DFT results

SCAN+rVV10 predicts that PuIn3 (Pm-3m) (remark: not the ground state) has an average volume per atom of 24.2 Å3/atom.
MACE-MPA-0 (machine-learned potential) gives K2NbRuO6 (Fm-3m) (remark: without LO-TO splitting) an ω_max(Γ) of 788 cm-1.